Calculated properties

According to GGA-PBE, CsLiO (Cmcm, No. 63) has a volume per atom of 27.6 Å3/atom.
At the PBE+D3(BJ) level, PbZnTe₂ (P6̄m2, No. 187) (under 0.5 GPa) shows an a-axis length of 4.293 angstrom, a c of 17.57 angstrom, a volumetric mass density of 6.250 g cm⁻³, an average nearest-neighbour interatomic distance of 2.778 angstrom, a shortest Te–X distance (X in the first shell) of 2.556 angstrom and a maximum first-shell Te–neighbour separation r_max of 2.999 angstrom.
At the PET-MAD-S 1.6 (machine-learned potential) level, BaHfS₃ (P3m1, No. 156) shows an E_form of -1.83 eV atom⁻¹.
At the DFT-LDA level, InB₃N₂As₂ (P3m1, No. 156) (remark: doubtful: it includes the strain energy of another functional's geometry) shows an E_form of 0.60 eV atom⁻¹.